Calculated properties

crystal	space group	case	theory	remark	WF [eV]
Ca3Mg4	P63/m	(0001) surface, 8.2 Å film	AM05	-	2.28
V2Ru	P-3m1	(11-20) surface, 8.4 Å film	HSE	-	4.76
TaNbC (11$\bar{2}$0)	P3m1	6.2 Å film	DFT-LDA	-	3.82
TiNb$_{2}$Ru$_{3}$ (11$\bar{2}$0)	P$\bar{3}$m1	8.8 Å film	HSE	-	4.57
Pd$_{5}$Al$_{6}$ (010)	C2/m	12.6 Å film	r²SCAN+rVV10	-	4.76
SrPdP (11$\bar{2}$0)	P6$_{3}$/mmc	10.2 Å film	GGA-PBEsol	-	3.66
Ag$_{3}$Cu$_{7}$ (110)	P4mm	5.8 Å film	r²SCAN	-	4.53
Ru2Ir2Co	R3m	(11-20) surface, 9.3 Å film	r²SCAN	doubtful	4.67
W$_{4}$AlSe$_{8}$ (001)	F$\bar{4}$3m	10.1 Å film	HSE	-	4.69
Mg$_{4}$La$_{2}$IrRh (010)	Amm2	10.4 Å film	r²SCAN+SOC	-	3.15
CuTeSe (001)	P2$_{1}$3	6.3 Å film	DFT-LDA	-	5.32
Pd$_{5}$Ag$_{4}$Zn (110)	P4/mmm	8.0 Å film	rev-vdW-DF2	-	4.96
ReB2-type RuB2	P63/mmc	(10-10) surface, 10.0 Å film	v2-sregTM	-	4.99
TaW3Mo8	Immm	(001) surface, 9.4 Å film	MS-B86bl	-	3.80
NbMo$_{2}$Se$_{4}$Te$_{2}$	-	nanosheet	OFR2	-	5.13
MnNiP (100)	P4/nmm	8.4 Å film	DFT-LDA	-	4.58